First-principles data

## LaS(100)/PbS(100)
r²SCAN+rVV10 with HSE06 band edges results
remark: this method failed a lab check: a barrier's change between two metals on one substrate
hole Schottky barrier: 1.17 eV